Calculated properties

TaNbGaC (P-3m1, No. 164); r2SCAN; average Bader volume of Ta: 13.8 Å³; average Bader volume of Nb: 13.6 Å³; average Bader volume of Ga: 18.8 Å³; average Bader volume of C: 11.0 Å³
Ba2ZnSb2 (Cmc21); r²SCAN+rVV10; average Bader volume of Ba: 30.6 Å³; average Bader volume of Zn: 20.5 Å³; average Bader volume of Sb: 49.1 Å³
La<sub>5</sub>PtAu<sub>2</sub> (Pbam, No. 55); r2SCAN; average Bader volume of La: 25.9 Å³; average Bader volume of Pt: 35.3 Å³; average Bader volume of Au: 36.8 Å³
SrMg<sub>2</sub>MnN<sub>4</sub> (Pmn2<sub>1</sub>, No. 31); r2SCAN; average Bader volume of Sr: 17.5 Å³; average Bader volume of Mg: 5.5 Å³; average Bader volume of Mn: 8.0 Å³; average Bader volume of N: 18.0 Å³